Calculated properties

Crystal & Symmetry & Functional & Remark & Bulk modulus divided by modulus of rigidity & vl [km s⁻¹] & Transverse sound velocity [km s⁻¹] & Debye sound velocity vD [km s⁻¹] & θD [K] & Minimum lattice thermal conductivity [W m⁻¹ K⁻¹] \\
\hline
Ta2Se3 & P21/m & r2SCAN & metallic, and in good metals electrons carry most of the heat & 1.54 & 3.70 & 2.18 & 2.42 & 264 & 0.60 \\